{"formula": "trigonal MgIr2ZnGa2", "sg": "P-3m1", "xc": "DFT (PBEsol)", "remark": "without LO-TO splitting", "maximum zone-center phonon frequency (no LO-TO splitting) [cm⁻¹]": 312}
{"formula": "orthorhombic Ca6SiGeO2", "sg": "Imm2", "case": "under 2 GPa", "xc": "DFT-LDA", "remark": "without LO-TO splitting", "maximum zone-center phonon frequency (no LO-TO splitting) [cm⁻¹]": 423}